Calculated properties

[rev-vdW-DF2] α-cristobalite SiO2(101) with 4.9 single silanols per nm², band of the Hf-O stretch of OH bonded to Hf (the highest in wavenumber of 3 such; one mode per cell) at the reacting site after the step O-Hf(C5H5)(OH)2* + H2O → O-Hf(OH)3* + CpH (earlier: HfCp(NMe2)3 binds at O-H and loses NMe2 as HNMe2, then H2O replaces the grafted group's NMe2 with OH, releasing HNMe2 (twice)), 1.6 nm² cell (remark: the product may have lower forms): mean bond length ⟨r⟩ of the stretching bonds = 1.916 Å